Simulation summary

formula	symmetry	system	theory	remark	result
trigonal ordered Cd0.5Zn0.5Se0.5S0.5(10-12) surface	P3m1	terminated by a half-occupied layer of Cd, with Se beneath, from the bulk band edges	DFT-HSE06	-	ionisation energy 6.28 eV
hexagonal ordered W0.75Mo0.25Se2(0001) surface	P-6m2	Se-terminated, with W, Se, Se, W, Se, Se and Mo beneath, from the bulk band edges	r2SCAN+rVV10	-	electron affinity 4.01 eV
monoclinic K2Ag4S3	C2/m	K_i, defect formation energy minimized over growth conditions	r2SCAN with HSE06 band edges	-	charge-state +1 formation energy (EF at the VB maximum) 1.08 eV; charge-state 0 formation energy (EF at the VB maximum) 1.94 eV
Tb3Cu3Sb4	I-43d	interstitial Tb	r2SCAN with HSE06 band edges	-	unpaired electron count excluding 4f shells at charge +3 2
rocksalt MgO	-	(Na_Mg–Al_Mg) defect complex	DFT-HSE06	-	μ_spin(q = 0) 0 μB
cubic FeSc2S4(111) surface	Fd-3m	terminated by a half-occupied layer of Sc, with Fe beneath, from the bulk band edges	DFT-r2SCAN	-	ionisation energy 4.21 eV
Ca2Ge7O16	P-4b2	Ca vacancy	r2SCAN with HSE06 band edges	further charges may be stable	(2+/3+) thermodynamic transition level above the valence band edge 0.37 eV; (2+/3+) thermodynamic transition level below the conduction band edge 4.68 eV; (1+/2+) thermodynamic transition level above the valence band edge 0.78 eV; (1+/2+) thermodynamic transition level below the conduction band edge 4.28 eV; (0/1+) thermodynamic transition level above the valence band edge 0.93 eV; (0/1+) thermodynamic transition level below the conduction band edge 4.13 eV
tetragonal Tl10Hg3Cl16	I4/m	Hg_Tl–Tl_Hg double antisite, charge: 0	r2SCAN+rVV10	-	total energy change on exchanging the positions of two nearby atoms 1.52 eV